When GaInMgTe₄ (I4̄) is calculated with evGW0, the calculated Eg is 2.59 eV.
When AlFO₃Sr₂ (P4/nmm) is calculated with DD-RSH-CAM with spin-orbit coupling, the calculated Eg is 7.03 eV.
When ClIPtTe (P2₁/m) is calculated with HSE06 hybrid DFT, the calculated Eg is 0.53 eV.
We ran r2SCANh on TiTaSbO6 (Cc) and found that its calculated Eg is 3.55 eV.
We ran HSE06 hybrid DFT on BCd₂NaO₄ (I4̄2m) and found that its calculated Eg is 2.74 eV.
As measured, FeP4 (monoclinic, P21/c) has a band gap of 0.32 eV (300 K, thermal gap, twice the resistivity activation energy, resistivity vs temperature). When high-pressure orthorhombic FeP₄ is calculated with HSE06 hybrid DFT, the calculated Eg is 1.84 eV.
We ran HSE06 hybrid DFT on CaNaO₆TaTi (Pc) and found that its calculated Eg is 4.11 eV.
Experiment gives TiO2 (phase not stated) a band gap of 3.2 eV (bulk). When ramsdellite TiO2 (Pnma) is calculated with HSE06 hybrid DFT, the calculated Eg is 4.17 eV.
We ran r2SCANh on NaAu3O4 (Pm-3n) and found that its calculated Eg is 0.00 eV.
We ran r2SCAN meta-GGA on Au₃Cd₅Rb (Cmcm) and found that its calculated Eg is 0.00 eV.
We ran G0W0 with spin-orbit coupling on α-O₈S₂Zr and found that its calculated Eg is 6.70 eV.
When CsEr3Se5 (Pnma) is calculated with HSEsol (remark: 4f levels left out), the calculated Eg is 2.15 eV.
We ran HSE06 hybrid DFT on Ag₂HgSe₄Si (Pc) and found that its calculated Eg is 1.40 eV.
Experimentally, Ge2Ta (P6222) has a band gap of 0 eV (C40, a metal, no gap). When C40 Ge₂Ta is calculated with optB86b-vdW, the calculated Eg is 0.00 eV.
In the lab, AlLaO3 (perovskite, R-3c) shows a band gap of 5.6 eV. When cubic perovskite AlLaO₃ is calculated with r2SCANh, the calculated Eg is 4.79 eV.
When MgAu4In (Cmmm) is calculated with r2SCAN meta-GGA, the calculated Eg is 0.00 eV.
We ran HSEsol on ordered ZnSn₀.₅Ge₀.₅Sb₂ (I4̄) and found that its calculated Eg is 0.57 eV.
When KHg2Cl5 (P21/m) is calculated with DD-RSH-CAM with spin-orbit coupling, the calculated Eg is 5.08 eV.
When FeGa4 (Im-3m) is calculated with r2SCAN meta-GGA, the calculated Eg is 0.00 eV.
When HgIn₄Te₃ (I4̄2m) is calculated with r2SCAN+rVV10, the calculated Eg is 0.00 eV.
As measured, TeO2 (P41212) has an optical gap of 3.75 eV (α). When alpha-TeO2 (P41212) is calculated with HSE06 hybrid DFT, the calculated Eg is 4.15 eV.
In experiments on Hg2Nb2O7 (Fd-3m), the band gap is 1.8 eV (n-type electrode). When Hg₂Nb₂O₇ (Fd3̄m) is calculated with r2SCANh, the calculated Eg is 1.87 eV.
When Au2SiO3 (P212121) is calculated with HSE06 hybrid DFT, the calculated Eg is 2.58 eV.
When InAsTe3 (R3m) is calculated with DD-r2SCANH with spin-orbit coupling, the calculated Eg is 0.79 eV.
We ran HSE06 hybrid DFT on LuO₃Pr (Pnma) (remark: 4f levels left out) and found that its calculated Eg is 6.22 eV.
When GaMg₃N (Pm3̄m) is calculated with HSE06 hybrid DFT, the calculated Eg is 0.00 eV.
We ran HSE06 hybrid DFT on BaZnMoF7 (P21/c) and found that its calculated Eg is 4.47 eV.
We ran HSE06 hybrid DFT on Al₅CuTe₈ (P4̄2m) and found that its calculated Eg is 1.63 eV.
When Ti2O(PO4)2 (C2/m) is calculated with DD-r2SCANH, the calculated Eg is 5.22 eV.
When Ga₂SiTe (I4̄2d) is calculated with G0W0 with spin-orbit coupling, the calculated Eg is 1.44 eV.
When Ca4ZrN4 (P-1) is calculated with HSE06 hybrid DFT, the calculated Eg is 2.17 eV.
We ran r2SCAN+U on Ba₂Mo₃O₁₀ (C2/m) and found that its calculated Eg is 1.19 eV.